DFT results

At the DD-PBE0 on HSE06 geometries level, C_{O}-Zr_{Hf} in polar orthorhombic hafnia (Pca21, orthorhombic) (charge -1, spin 1/2, on the O site with 4 Hf at a mean 2.18 Å, about C1 symmetry, nucleus: Hf with 6 O at 2.08 to 2.31 Å and 1 C at 2.22 Å, 2.22 Å from the atom with the most spin) (remark: this charge is never the stable one; the electron may be partly the host's own; the isotropic part lacks core polarization) shows an isotropic component of the ¹⁷⁷Hf hyperfine tensor of 79.8 MHz and a ¹⁷⁷Hf anisotropic hyperfine parameter b (A∥ = a + 2b) of 11.7 MHz.